We ran HSE on an O vacancy with added 2 H near the interface of monoclinic HfO2(001) on amorphous SiO2 (6.2 Å into the amorphous SiO2 from interface 1) (remark: one site in one model; shallow levels aren't counted; the passivant doesn't stay bonded at the defect; includes a wider rearrangement of the stack) and found that its stable charge state (E_F at VBM of monoclinic HfO2) is 4 e and its thermodynamically stable charge q with E_F at E_C of monoclinic HfO2 is 0.00 e.